First-principles data

At the r²SCAN on HSE06 geometries level, the complex formed by Al at the Hf position and the Cu interstitial in monoclinic hafnium oxide (charge -1, spin 1/2, about C1 symmetry, nucleus: Cu with 2 O at 1.92 to 1.95 Å, 1 Al at 2.53 Å and 3 Hf at 2.60 to 2.84 Å, part of the defect and with the most spin) (remark: not checked against measurements; this charge is never the stable one) shows a nuclear quadrupole coupling constant e²qQ/h of ⁶³Cu of -44.5 MHz.
According to PBEsol on HSE06 geometries, the complex formed by C at the O position and the Cu interstitial in alpha-alumina [R3̄c] (charge +1, spin 1, about C1 symmetry, nucleus: Cu with 1 C at 1.89 Å, 5 O at 1.98 to 2.11 Å and 2 Al at 2.21 to 2.27 Å, part of the defect, 1.89 Å from the atom with the most spin) (remark: not checked against measurements) has a nuclear quadrupole coupling constant e²qQ/h of ⁶³Cu of -41.6 MHz.